- BiCuO3 in Pnma, (100) surface, ending in Bi over 2 O, from the bulk band edges: r²SCAN electron affinity χ 3.4 eV
- Mn6Ge2B in P-62m, (10-10) surface, outermost layer Mn, subsurface Ge: r²SCAN site-projected magnetic moment of the outermost Mn atoms 3.88 μB
- ordered Hf0.5Zr0.5O2 in Pc, W-La pair (W_Hf–La_Hf), an ordered alloy: r²SCAN (remark: some electrons of La_Hf–W_Hf(-4) may be the host's own) (2-/4-) level relative to the valence band maximum 4.12 eV
- InGaO3 in R-3, Mg incorporated on the In sublattice (Mg_In): r2SCAN with HSE06 band edges unpaired-spin count for q = +1 0.00, unpaired-spin count for q = 0 1, unpaired-spin count for q = -1 0.00
- Cu2CdGeSe3S in Cm, (010) surface, outermost layer half a layer of CuSe, subsurface CdGeSeS, from the bulk band edges: r²SCAN ionisation energy 5.5 eV
- Sr2InTaO6 in P21/c, N incorporated on the O sublattice (N_O), site 4e at 0.26 0.71 0.04: r2SCAN with HSE06 band edges E_ZPL (electron capture, initial charge 0) 3.75 eV, E_rel (e⁻ capture at q = 0) 1.22 eV, avg. phonon energy (e⁻ capture at q = 0) 53 meV, HR factor S, lower limit (e⁻ capture, charge state 0) 23.1, classical activation energy for non-radiative electron capture by a centre of charge 0 1.32 eV, emission peak energy for radiative electron capture in charge state 0 2.54 eV
- Sc8C4N in R-3m, Zn in dilute solid solution: r²SCAN (remark: it replaces C) ΔH_soln (at solute saturation) 1.08 eV, volume change ΔV 14.6 Å³ per solute atom
- Rh2O3(II), N incorporated on the O sublattice (N_O), site 8d at 0.15 0.11 0.39, in the growth that favours it most: r2SCAN with HSE06 band edges (remark: further charges may be stable) E_form (E_F at midgap) 1.78 eV
- YMgPd in P-62m, neutral vacancy on the Mg sublattice (V_Mg), Mg-rich: r²SCAN energy of formation 1.4 eV
- CuInHfS4 in Imma, Cu antisite on the In site (Cu_In): HSE06 (remark: further charges may be stable) (0/-) level relative to the valence band maximum 0.23 eV, (0/-) level's depth below the conduction band minimum 1.06 eV, (-/2-) level relative to the valence band maximum 0.97 eV, (-/2-) level's depth below the conduction band minimum 0.32 eV
- Rb2Te3 in Pnma, vacancy on the Te sublattice (V_Te), site 4c at 0.24 0.25 0.78: r2SCAN+rVV10 with HSE06 band edges (remark: further charges may be stable) zero-phonon line for hole capture in charge state -2 0.89 eV, E_rel (h⁺ capture at q = -2) 0.29 eV, average phonon energy ⟨ħω⟩ for hole trapping at a defect of charge -2 9 meV, lower bound on the Huang–Rhys factor S for hole capture in charge state -2 32.5, classical barrier ΔE_b for non-radiative hole capture in the -2 charge state 0.31 eV, emission peak energy for radiative hole capture in charge state -2 0.60 eV
- Sr2CoTaO6 in Fm-3m, vacancy on the O sublattice (V_O), in the growth that favours it most: r2SCAN with HSE06 band edges (remark: further charges may be stable) E_form (E_F at midgap) 1.21 eV
- Cu2O3 in Fdd2, O vacancy, site 16b at 0.02 0.33 0.12, in equilibrium with the phases into which the crystal would decompose: r2SCAN with HSE06 band edges (remark: further charges may be stable) defect formation energy ΔH_D,q (q = +2, E_F = E_V) -2.01 eV, defect formation energy ΔH_D,q (q = +1, E_F = E_V) -0.84 eV, defect formation energy ΔH_D,q (q = 0, E_F = E_V) 0.69 eV
- reidite (ZrSiO4), F incorporated on the O sublattice (F_O), in the growth that favours it most: r2SCAN with HSE06 band edges (remark: further charges may be stable) defect formation energy ΔH_D,q (q = +1, E_F = E_V) -3.20 eV, defect formation energy ΔH_D,q (q = 0, E_F = E_V) 1.56 eV
- Föppl-structure Li2O2, (0001) surface, outermost layer half a layer of Li, subsurface O: r²SCAN E_CBM − E_SS (lowest unoccupied surface state) 0.46 eV, mean of the two principal surface stresses (tension positive) -1.6 N/m
- monoclinic HfO2 in P21/c, Ti at an interstitial site (Ti_i): HSE06 (4+/3+) level relative to the valence band maximum 2.08 eV, (4+/3+) level's depth below the conduction band minimum 3.63 eV, (3+/2+) level relative to the valence band maximum 3.16 eV, (3+/2+) level's depth below the conduction band minimum 2.56 eV, (2+/+) level relative to the valence band maximum 4.06 eV, (2+/+) level's depth below the conduction band minimum 1.66 eV